DFT results

Calculations on a Si dangling bond (backed by three Si, a centre of the Pb family) near the interface of SiO2 on Si(111) (0.8 Å into the Si from interface 2) with HSE06 (remark: one site in one model; this method failed its lab check) yield a transition level above valence band of Si (+1/0) of 0.09 eV, a transition level below conduction band of Si (+1/0) of 1.03 eV, a transition level above valence band of amorphous SiO2 (+1/0) of 3.74 eV, a transition level below conduction band of amorphous SiO2 (+1/0) of 3.73 eV, a transition level above valence band of Si (0/-1) of 0.96 eV and a transition level below conduction band of Si (0/-1) of 0.17 eV.
With HSE06, we obtain for a near-interface Si dangling bond with three Si neighbours in HfO$_2$/SiO$_2$/Si(001) (0.6 Å below the upper SiO$_2$/Si(001) interface (interface 1), in the Si) (remark: one site in one model; this method failed its lab check) a transition level above valence band of Si (0/-1) of 0.82 eV, a transition level below conduction band of Si (0/-1) of 0.31 eV, a transition level above valence band of amorphous SiO2 (0/-1) of 4.77 eV, a transition level below conduction band of amorphous SiO2 (0/-1) of 2.70 eV, a transition level above valence band of amorphous HfO2 (0/-1) of 4.01 eV and a transition level below conduction band of amorphous HfO2 (0/-1) of 1.54 eV.
Calculations on a Si dangling bond (backed by three Si, a model of the Pb1 centre) with added O near the interface of Si$_4$O$_5$N$_2$ on (001) silicon (z = 1.1 Å into Si, with z = 0 at interface 2) with HSE06 (remark: one site in one model; a lower structure may be missing; the passivant also bonds to other atoms; a nearby site is lower; a lower state of another sort isn't counted; includes a wider rearrangement of the stack; this method missed its lab check) yield a transition level above valence band of Si (+1/-1) of 0.06 eV.